{"formula": "interstitial O at the Σ3 (112)[1-10] symmetric tilt grain boundary in L12 Al3Sc", "case": "most stable interstitial site, one solute atom per 1.64 nm²", "xc": "r2SCAN", "remark": "not checked against measurements", "energy of the segregated solute minus that of the solute at an interstitial site in bulk Al3Sc [eV]": -1.22}
{"formula": "interstitial F at the metastable form of the coincidence interface of Al3Sc(111) with N-terminated wurtzite AlN(000-1)", "case": "one solute atom per 1.16 nm², matched at 4:13 surface cells, rotated by 13.9°, AlN strained by 3.2% and 3.2%", "xc": "RPBE", "remark": "not checked against measurements; an idealized interface, with no sites tried inside the AlN; the clean interface may be only metastable", "segregation energy for the energetically preferred site, interstitial solute in bulk Al3Sc as reference (negative = stable segregation) [eV]": -2.34}
{"formula": "interstitial fluorine at the commensurate Ru(0001)/Al3Sc(111) interface", "case": "one solute atom per 0.87 nm², matched at 3:13 surface cells, rotated by 16.1°, Ru strained by 2.7% and 2.7%", "xc": "RPBE", "remark": "not checked against measurements; an idealized interface, with no sites tried inside the Ru", "segregation energy for the energetically preferred site, interstitial solute in bulk Al3Sc as reference (negative = stable segregation) [eV]": -0.78}
{"formula": "interstitial N at the coincidence interface of Al3Sc(111) with Ti(0001)", "case": "one solute atom per 0.87 nm², matched at 1:4 surface cells, rotated by 0°, Ti strained by -1.6% and -1.6%", "xc": "PBEsol", "remark": "not checked against measurements; an idealized interface, with no sites tried inside the Ti", "segregation energy for the energetically preferred site, interstitial solute in bulk Al3Sc as reference (negative = stable segregation) [eV]": -1.66}
{"formula": "interstitial O segregated to the Al3Sc(111)/WC-structured TaN(0001) interface with N termination of the TaN", "case": "one solute atom per 0.87 nm², matched at 1:4 surface cells, rotated by 0°, TaN strained by -1.6% and -1.6%", "xc": "RPBE", "remark": "not checked against measurements; an idealized interface, with no sites tried inside the TaN", "segregation energy for the energetically preferred site, interstitial solute in bulk Al3Sc as reference (negative = stable segregation) [eV]": -0.97}
{"formula": "interstitial N at the coincidence interface of Al3Sc(111) with O-terminated α-quartz SiO2(0001)", "case": "one solute atom per 0.87 nm², matched at 3:4 surface cells, rotated by 30°, SiO2 strained by 1.7% and 1.7%", "xc": "r2SCAN", "remark": "not checked against measurements; an idealized interface, with no sites tried inside the SiO2; the partner has distorted; a lower structure may exist", "segregation energy for the energetically preferred site, interstitial solute in bulk Al3Sc as reference (negative = stable segregation) [eV]": -1.86}
{"formula": "interfacial hydrogen interstitial in coincidence-matched Al3Sc(111)/TiN(111) with the TiN slab terminated by Ti", "case": "most stable interstitial site, one solute atom per 0.87 nm², matched at 1:4 surface cells, rotated by 0°, TiN strained by -3.4% and -3.4%", "xc": "r2SCAN", "remark": "not checked against measurements; an idealized interface, with no sites tried inside the TiN", "energy of the segregated solute minus that of the solute at an interstitial site in bulk Al3Sc [eV]": -1.42}
{"formula": "interstitial B at the coincidence interface of Al3Sc(111) with two sheets of graphene", "case": "most stable interstitial site, one solute atom per 0.87 nm², matched at 3:16 surface cells, rotated by 30°, graphene strained by 1.8% and 1.8%", "xc": "r²SCAN+rVV10", "remark": "not checked against measurements; an idealized interface, with no sites tried inside the graphene", "energy of the segregated solute minus that of the solute at an interstitial site in bulk Al3Sc [eV]": -0.98}
{"formula": "interstitial C at the coincidence interface of Al3Sc(111) with Si-terminated 3C-SiC(111)", "case": "one solute atom per 1.16 nm², matched at 4:13 surface cells, rotated by 13.9°, SiC strained by 4.1% and 4.1%", "xc": "RPBE", "remark": "not checked against measurements; an idealized interface, with no sites tried inside the SiC", "segregation energy for the energetically preferred site, interstitial solute in bulk Al3Sc as reference (negative = stable segregation) [eV]": -0.61}